First-principles data

- LaCuSb2O7Cl (space group P4/mmm): SevenNet-l3i5 (machine-learned potential) (remark: without LO-TO splitting) highest Γ-point phonon frequency 906 1/cm
- Ta$_{2}$FeIr$_{3}$ (space group Cmmm, no. 65): r2SCAN+rVV10 (remark: doubtful: it includes the strain energy of another functional's geometry) ΔE$_{f}$ -0.51 eV atom⁻¹
- Ga$_{5}$Al$_{3}$PSb$_{7}$ (space group Pmm2, no. 25): PET-OMAD-S (machine-learned potential) (remark: without LO-TO splitting) highest Γ-point phonon frequency 350 1/cm
- MgAl$_{10}$O$_{16}$ (space group R3m, no. 160), -1.6% uniaxial strain along [1-100]: PET-OMAD-S (machine-learned potential) atomic volume 9.3 Å³/atom
- In$_{3}$Se$_{2}$S (space group P3m1, no. 156): r2SCAN+D3(BJ) density 5.198 g cm⁻³, average nearest-neighbor distance 2.604 Å, unit-cell parameter a 3.973 Å, unit-cell edge length c 24.98 Å, average In-site bond length (4 nearest neighbors) 2.650 Å
- Hg$_{3}$Zn$_{3}$SSe$_{5}$ (space group P3m1, no. 156): PET-MAD-S 1.6 (machine-learned potential) lowest zone-center optical phonon frequency (negative if imaginary) 18.13 1/cm
- Sr3CaO4 (space group Cmmm): mTASK hole effective mass m$_{h}$* harmonically averaged over directions 1.011 m_e
- MgCdHg$_{2}$Se$_{4}$ (space group Pmm2, no. 25): DFT (r2SCAN) unit-cell parameter a 4.341 Å, unit cell dimension b 8.671 Å, unit-cell edge length c 6.068 Å, density 6.206 g cm⁻³, average nearest-neighbor distance 2.621 Å